When a neutral Zn vacancy in ZrTiZn4 in F-43m (24-atom cell, from the pure elements) is calculated with DFT-r2SCAN, the formation energy is 1.82 eV.